compound, symmetry, case, theory, remark, result
gaseous CH2FCl, -, name: chlorofluoromethane, ωB97X-D3(BJ), -, C–H distance (center to ligand) 1.089 Å; C–F interatomic distance 1.364 Å; C–Cl interatomic distance 1.767 Å; chlorine–carbon–fluorine angle 110 degrees; chlorine–carbon–hydrogen angle 108 degrees; fluorine–carbon–hydrogen angle 109 degrees
amorphous Ga-Zn oxide (Ga:Zn = 2:1), -, "Ga atom (bonded to 4 O; 3.57 Å from the defect) at an O vacancy (charge 0; the missing O was bonded to 3 Ga; nearest metals Ga at 1.4 Å, Ga at 1.6 Å, Ga at 2.3 Å, Ga at 3.4 Å and Zn at 3.4 Å)", DFT-r2SCAN, not checked against measurements; a learned potential made the glass; with the core hole its sign may differ, initial-state Ga 1s core-level shift (CLS) from the mean Ga binding energy in the defect-free film -0.25 eV; initial-state gallium 1s core-electron binding energy minus that of the same atom without the defect -0.07 eV
the reaction Al(CH3)3I* → Al(CH3)2I* + CH3* on Al-terminated Al3Ta(110), -, -, harmonic transition-state theory on r2SCAN+rVV10//rev-vdW-DF2, "the same calculation in rev-vdW-DF2 missed its lab check on barriers; only an estimate, as no saddle converged", "log10 kf(200 °C) in s⁻¹ 7.1; log10 kf(300 °C) in s⁻¹ 8.1; log10 kf(400 °C) in s⁻¹ 8.8; log10 of the reverse rate constant in s⁻¹ at 300 °C, per site at unit coverages 2.4"
"shorted FeCAP made of (001)-oriented Pca21 Hf0.5Zr0.5O2 and (111)-oriented, nitrogen-terminated VN electrodes", -, "NaCl-type VN strained onto a cation-ordered film of 8 cation planes, sharp-interface monodomain model, polarization relative to the cubic CaF₂-type structure", LDA on r2SCAN+rVV10 geometries, the same calculation in HSE06 missed its lab check; an electrode reconstructed; sensitive to spin, Schottky barrier for electrons ΦBn (P away from the contact) 1.66 eV; EC − EF at the interface that the polarisation points towards 2.60 eV; hole barrier height for polarization directed away from the interface 2.39 eV; p-type SBH (polarization into the interface) 1.45 eV
gaseous AsF5, -, name: arsenic pentafluoride, ωB97M-V//ωB97X-D3(BJ), not checked against measurements, AIE (cation is a loosely bound fragment complex) 13.57 eV; vertical electron affinity (VEA) 0.68 eV; adiabatic electron affinity Eea 2.73 eV; anion VDE 4.48 eV
aqueous-phase conversion of [Mn(HO2)(H2O)5]⁺ to [Mn(HO2)(OH)(H2O)4] with release of H⁺, -, "ligand, in any protonation state: peroxide", PBE0-D3(BJ)/SMD//B3LYP-D4 with 12 explicit outer waters, the same calculation in ωB97M-V/SMD missed its lab check; the method's mean absolute error on like measurements is 2.2 log units, pK_a at 25 °C 7.4
TiO2 in the anatase structure with Ti-site substitution of 1 Si per 8 f.u., -, "P-42m film, (001) orientation, biaxial strain of +2%, a ≤ b along the ideal anatase axes", PBEsol on r2SCAN+rVV10 geometries, not checked against measurements, average Born effective charge of Ti along the a axis 6.21 e; mean Born effective charge Z*bb of Ti 6.21 e; mean Ti Born charge Z* parallel to the c axis 5.71 e; average Born effective charge of Si along the a axis 4.93 e; mean Born effective charge Z*bb of Si 4.93 e; mean Si Born charge Z* parallel to the c axis 4.33 e
"reaction Si(OH)3-OTi(OH)3 + HF (aqueous Si–O cleavage, Ti silicate cluster model)", -, "associative attack at 1 molar etchant, with 3 more water molecules included explicitly", PBE0-D3(BJ)/SMD//B3LYP-D4, "this method missed its lab check; includes the metal's uptake of water; the metal may hold too few waters; forms with a further bridge, which can be much lower, were left out", "ΔG of the reactant complex vs. separated reactants (25 °C) 4.9 kJ/mol; activation free energy from the separated reactants to the first transition state (Si–F bond formation) at 25 °C 46.3 kJ/mol; G_rel of the 1st intermediate (adduct, T = 25 °C, referenced to separated reactants) 21.5 kJ/mol; ΔG‡(TS2, H transfer) measured from the separated reactants at 25 °C 40.2 kJ/mol; G(INT2, adduct) − G(separated reactants) at 25 °C 38.4 kJ/mol; ΔG‡ for Si-O bond cleavage via TS3 measured from the separated reactants at 25 °C 43.7 kJ/mol"
Σ11 [1-10](332) symmetrical tilt grain boundary in fcc rhodium, -, -, RPBE, the same calculation in r2SCAN missed its lab check, σGB (grain boundary energy) 1.068 J/m2
aqueous [ZrCl3(H2O)4]⁺, -, "pentagonal bipyramidal, singlet", ωB97M-V/SMD//B3LYP-D4 with no outer waters, -, HOMO eigenvalue -10.657 eV; energy of the lowest unoccupied molecular orbital (which may be diffuse) -0.180 eV; continuum-model energy of solvation -386.0 kJ/mol; dipole moment about the center of mass 11.47 D
ordered Hf0.5Zr0.5O2, "Pc, monoclinic", "complex formed by an interstitial hydrogen atom and a vacant zirconium site, polar orthorhombic phase, Hf and Zr in alternate (001) planes, charge -3, C1 symmetry, local vibrational mode: the 2nd highest of 2, a bend or wag of H across its bond to O", PBEsol at r2SCAN's lattice, -, harmonic vibrational frequency 815 cm⁻¹
gaseous Cu(dmap), -, name: (1-dimethylamino-2-propoxo)copper, r2SCAN-D4//ωB97X-D3(BJ), not checked against measurements, adiabatic ionisation potential (AIP) 6.65 eV; vertical electron affinity (VEA) 0.42 eV; adiabatic electron affinity Eea 0.65 eV; anion VDE 0.96 eV